Simulation summary

When BaCa3Be2N4 (Amm2) is calculated with LAK, the mixing energy relative to Ba2BeN2 and Ca2BeN2 in the I4/mmm structure is 109.1 meV atom⁻¹.